According to DFT-r2SCAN, an O atom (bonded to 1 In and 3 Ga; to 1 In and 2 Ga without the defect; 3.73 Å from the defect) at interstitial H (charge +1; as a hydroxyl; nearest metals Zn at 2.5 Å, In at 2.6 Å, Ga at 3.0 Å, In at 3.0 Å and In at 3.2 Å) in amorphous-phase InGaZnO4 (remark: such values missed their lab check; a learned potential made the glass; includes a lasting rearrangement of the glass) has a quadrupole coupling C_Q of ¹⁷O of 2.75 MHz and a field-gradient asymmetry η of 0.64.
According to LAK on r2SCAN geometries, an O atom (bonded to 1 In, 2 Ga and 1 Zn; 2.70 Å from the defect) at an O vacancy holding one H (charge -1; as H on metal; the missing O was bonded to 1 In and 3 Ga; nearest metals Ga at 1.8 Å, Ga at 2.2 Å, In at 2.2 Å, Ga at 2.4 Å and Ga at 3.0 Å) in amorphous multicomponent oxide with In, Ga and Zn cations in a mole ratio of 1:3:2 (remark: such values missed their lab check; a learned potential made the glass; metals trap two of the electrons, and in HSE06 such forms are almost never as stable as charge +1; includes a lasting rearrangement of the glass) has a quadrupole coupling C_Q of ¹⁷O of 1.80 MHz.